Simulation summary

crystal, symmetry, theory, magnetic moment per atom [μ_B/atom]
YCoSn, Pnma, r²SCAN, 0.00
Ca3Sn, Pnma, r²SCAN, 0.00
Zr3S, P42/n, r²SCAN, 0.00
GaTi8N4, I4/m, r²SCAN, 0.00